Calculated properties

crystal, system, functional, remark, result
the reaction CH2N* → CH2* + N* on Mo(110), -, optB88-vdW//rev-vdW-DF2, not checked against measurements, reaction energy (each species adsorbed separately) -0.53 eV
gaseous RuCp(allyl)(CO), name: (allyl)(carbonyl)(cyclopentadienyl)ruthenium, r²SCAN-D4//ωB97X-D3(BJ), not checked against measurements, vertical ionization energy 7.68 eV; adiabatic ionization energy 7.14 eV
m-HfO₂, "interstitial hydrogen, charge -1, no free-carrier scattering, averaged over directions", r²SCAN + T-matrix and Boltzmann transport, this method missed its lab check on dopants that give free carriers; the defect's scattering is probably a little low; the host's anharmonic force constants fit less well than usual, threshold defect concentration (lowering the lattice thermal conductivity at 300 K by 10%) 8e+19 cm⁻³
a-ZrO₂, one He atom, r²SCAN on r²SCAN+rVV10 geometries, not checked against measurements; a learned potential made the glass, "barrier to permeation (highest point of the easiest path through the glass, relative to the free gas, median over 5 cells) 2.02 eV; barrier to diffusion (highest point of the easiest path through the glass, relative to the lowest site, median over 5 cells) 1.76 eV"